Calculated properties

a Σ9 (221)[1-10] symmetric tilt grain boundary in face-centred cubic Cu with S replacing Cu at the boundary (one S atom per 0.39 nm² of boundary, pulled along its normal at 0 K with the lateral lattice held, 80-site bicrystal 5.1 Å across at its narrowest with boundaries 12 Å apart, strain counted from the clean bicrystal's length, tension positive) was studied in RPBE, where its stress along the loading direction at 0% strain equals -0.6 GPa, its stress along the loading direction at 3% strain equals 3.4 GPa, its stress along the loading direction at 6% strain equals 6.3 GPa, its stress along the loading direction at 9% strain equals 8.1 GPa and its stress along the loading direction at 10.5% strain equals 8.6 GPa.
Within hybrid DFT (HSE06), a scandium–fluorine defect pair (Sc_{Mg}–F_{O}) in rock salt MgO (charge +1, spin 1/2, about C2v symmetry, nucleus: O with 6 Mg at 2.09 to 2.10 Å, 4.7 Å from the atom with the most spin, mean of 2 alike) is found to have a principal component of A(¹⁷O) with the smallest absolute value of -1.04 MHz, an intermediate-magnitude principal value of the ¹⁷O hyperfine tensor of -1.07 MHz, a largest-magnitude principal value of the ¹⁷O hyperfine tensor of -1.62 MHz and a core spin-polarisation contribution to A_iso(¹⁷O) of 0.05 MHz.
gaseous YEt2(OH) (name: diethyl(hydroxo)yttrium) was studied in CCSD(T)//ωB97X-D3(BJ) (remark: not checked against measurements), where its ionisation energy (vertical) equals 7.83 eV, its adiabatic ionisation potential (AIP) for forming the rearranged cation equals 7.08 eV, its AEA (anion rearranges) equals 0.53 eV and its vertical detachment energy (VDE) of the structurally rearranged anion equals 0.84 eV.
Within DFT (r2SCAN), an O atom (bonded to 4 Zn; 3.44 Å from the defect) at an O vacancy (charge +2; the missing O was bonded to 1 In and 3 Zn; nearest metals Zn at 2.4 Å, In at 2.4 Å, Zn at 2.5 Å, Zn at 2.7 Å and Zn at 2.9 Å) in indium zinc oxide (amorphous, 1 In per 3 Zn) (remark: not checked against measurements; a learned potential made the glass; without the cell's charged background, about 0.2 eV higher per unit of positive charge; with the core hole its sign may differ) is found to have an initial-state contribution to the O 1s binding energy shift from the average over O atoms in the defect-free film of 0.89 eV and a defect-induced initial-state shift in the O 1s binding energy of the same atom of 0.29 eV.
The etch step F2(g) → 2 F (together on 1 S) (F2 breaking its F-F bond) on monolayer WS2 (1.39 nm² cell) was studied in r2SCAN+rVV10 (remark: not checked against measurements), where its relative energy of the product (separated reactants = 0) equals -1.76 eV.
zinc-doped Hf₀.₅Zr₀.₅O₂ in the polar Pca2_1 phase, Zn on 3.12% of cation sites with compensating V_O on 1.56% of O sites (clamped to the polar phase's (111) plane at +2% biaxial strain, in its own lowest orientation, one quasi-random Zr16Hf15ZnO63 cell) was studied in r2SCAN+rVV10, where its V per cation equals 34.32 Å3 and its (σxx + σyy)/2 with z along the plane normal, tensile positive equals 6.7 GPa.
hydroxylated β-Ga₂O₃(010) (5.8 terminal + 5.8 bridging OH per nm²) with adsorbed ClF₃ (coverage 0.73 per nm², reacted: split into F2Cl (on O) and F (on Ga), 1 Cl-F bond opened) was studied in r2SCAN+rVV10 (remark: not checked against measurements; other products may be lower), where its adsorption energy of the reacted state relative to the gas-phase molecule (negative if exothermic) equals -2.56 eV.
Within r2SCAN molecular dynamics, one impact of a neutral 25 eV Ar atom on monoclinic HfO₂(-111) after fluorination to a coverage of 18.3 F/nm² (incident at 30° from the normal, on a line that passes 1.02 Å from F 1.2 Å above the top and 1.97 Å from F 1.0 Å above the top, slab at 0 K, depths below the host's highest atom, negative above it) (remark: the total energy wasn't well conserved; one trajectory, not a mean) is found to have a kinetic energy of the projectile at t = 33.1 fs of 11.61 eV, a kinetic energy of the projectile at t = 43.4 fs of 5.44 eV, a kinetic energy of the projectile at t = 79.5 fs of 2.82 eV, a kinetic energy of the projectile at t = 95.4 fs of 3.07 eV, a kinetic energy of the projectile at t = 112 fs of 3.29 eV and a kinetic energy of the projectile at t = 145.5 fs of 3.36 eV.